F interstitial in amorphous In-Ga-O (In:Ga = 1:2), site occupied as fluoride at defect charge -1, F shared by two In cations 2.10 and 2.10 Å away, electron chemical potential at the CBM, ½F2 reference state; HSE06 hybrid DFT (remark: a learned potential made the glass; not checked against measurements; one site in one model); formation energy (charge -1): -3.21 eV
MoCl2 adsorbed on Mo(110) precovered with 5.3 C per nm², 1.12 nm² cell; RPBE//rev-vdW-DF2 (remark: the same calculation in rev-vdW-DF2 missed its lab check on clean surfaces; the surface itself rearranges; the layer has a lower arrangement that the search missed); formation energy (against Mo(s), HCl(g) and H2(g)): -2.42 eV; change in adsorption energy from the clean surface (positive if weaker): -0.23 eV
RuCp adsorbed on Ru(0001); RPBE//rev-vdW-DF2 (remark: the same calculation in rev-vdW-DF2 missed its lab check); formation energy (against Ru(s), CH4(g) and H2(g)): 6.16 eV
Ni(CH3CH(CH2)NC(CH3)NCH(CH3)CH3)(iPr-amd) adsorbed on Al/Ni-terminated NiAl(110), iPr-amd: N,N'-diisopropylacetamidinate; r2SCAN+rVV10//rev-vdW-DF2 (remark: the same calculation in rev-vdW-DF2 missed its lab check); formation energy (against Ni(s), CH4(g), NH3(g) and H2(g)): 14.12 eV
N on O's site in amorphous In-Ga-Zn oxide (In:Ga:Zn = 10:1:1), at an O site originally bonded to In at 2.01 Å, In at 2.12 Å, In at 2.14 Å, Fermi level at the conduction band minimum, against ½N2 and ½O2; HSE06 (relaxed in HSE06) (remark: a learned potential made the glass; not checked against measurements, and a related check on crystals missed; one site in one model); formation energy (charge +1): 5.25 eV; formation energy (charge 0): 4.72 eV; formation energy (charge -1): 4.36 eV
Rh(211) with adsorbed BHF; RPBE//rev-vdW-DF2 (remark: the same calculation in rev-vdW-DF2 missed its lab check; some starts fell apart, so it may be short-lived); formation energy (against BH3(g), HF(g) and H2(g)): -1.96 eV
F on O's site in amorphous In-Zn oxide (In:Zn = 1:5), at an O site originally bonded to Zn at 1.96 Å, Zn at 1.98 Å, Zn at 2.00 Å, In at 2.23 Å, Fermi level at the conduction band minimum, against ½F2 and ½O2; HISS (remark: a learned potential made the glass; not checked against measurements; one site in one model; in a larger cell the conduction band may take its electrons); formation energy (charge -1): 1.08 eV
AlCp adsorbed on Al/Rh-terminated RhAl(110); r2SCAN+rVV10//rev-vdW-DF2 (remark: the same calculation in rev-vdW-DF2 missed its lab check); formation energy (against AlCp(g)): -3.60 eV; formation energy (against Al(s), CH4(g) and H2(g)): 4.15 eV